Calculated properties

1. hexagonal Zr6RhAl2 in P-62m, #189, neutral H at an interstitial site, supercell size: 27 atoms: vdW-DF density of electronic states g(E) within roughly 0.4 eV on either side of the Fermi level 0.976 states/eV per atom
2. tau-MnAl in P4/mmm, Ge substituting for Al, 1 in 16: r²SCAN (remark: doubtful) total spin moment ms of the cell 43.31 μB
3. CrW5Os2S8 in P1: r²SCAN bulk modulus 150 GPa
4. orthorhombic potassium cyanide in Pmmn, #59, (001) face, film thickness 21.1 Å: MVS EA 1.5 eV
5. Ba3Nb4O12 in Im-3m, K substituting for Ba, 1 in 6: r2SCAN+SOC density of electronic states g(E) within roughly 0.4 eV on either side of the Fermi level 0.162 states/eV per atom
6. orthorhombic TlNiO3 (thallium nickelate) in Pnma, #62, (001) face, film thickness 10.4 Å: GGA-PBEsol magnetic moment 0.1 Bohr magnetons per atom
7. Cd2Zn3S2Se3 in Imm2, (100) surface, 8.0 Å film: HISS EA 3.6 eV
8. orthorhombic HfW2RuO8 in Cmm2, #35: DFT-LDA density of electronic states g(E) within roughly 0.4 eV on either side of the Fermi level 0.344 states/eV per atom
9. orthorhombic Ga2MnWO8 in Cmmm, #65, (100) face, film thickness 9.5 Å: r2SCAN+rVV10 (remark: doubtful: it includes the strain energy of another functional's geometry) γ_surf 2.3 J m-2
10. orthorhombic ZrTaC2 in Pmmn, #59: GGA-PBEsol density of electronic states g(E) within roughly 0.2 eV on either side of the Fermi level 0.273 states/eV per atom
11. LaCu2P2 in P-3m1, (11-20) surface, 7.9 Å film: r2SCAN+rVV10 work function Φ 4.0 eV
12. tetragonal PtPd8 in I4/mmm, #139, neutral O at an interstitial site, 27-atom host supercell, Pd-rich regime: r²SCAN formation energy E_f 1.0 eV
13. PdAl3 in Pnma, (100) surface, 6.7 Å film: r2SCAN+D3(BJ) theoretical energy gap 0.0 eV
14. NiBiF5 in C2/c, Pb substituting for Bi, 1 in 4: vdW-DF2 (remark: not the ground state) total spin moment ms of the cell 7 μB, maximum site-projected spin moment 1.613 μB
15. Ti3VN4 in Cmmm: vdW-DF2 density of electronic states g(E) within roughly 0.4 eV on either side of the Fermi level 0.517 states/eV per atom
16. SrRuZnP in P4/nmm, neutral Sr vacancy, 32-atom cell: GGA-PBEsol density of electronic states g(E) within roughly 0.4 eV on either side of the Fermi level 0.479 states/eV per atom